Simulation summary

crystal, space group, functional, result, measured
rock-salt RbBr, Fm-3m, DFT (PBE), shear modulus (Hill average) 6.35 GPa; Young's modulus (Hill average) 16.18 GPa; elastic constant C11 27.18 GPa; elastic constant C12 4.29 GPa; elastic constant C44 4.19 GPa, "shear modulus = 6.5 GPa (polycrystal, 298 K), Young's modulus = 16.71 GPa (NaCl structure, polycrystal, 298 K, Voigt-Reuss-Hill average of single-crystal constants, from single-crystal elastic constants), C11 = 31.5 GPa, C12 = 4.8 GPa (single crystal), C44 = 3.9 GPa (rock-salt, single crystal, 300 K)"
KZnP, P63/mmc, DFT (PBEsol), shear modulus (Hill average) 29.30 GPa; Young's modulus (Hill average) 71.14 GPa; elastic constant C11 124.4 GPa; elastic constant C12 35.08 GPa; elastic constant C13 10.89 GPa, -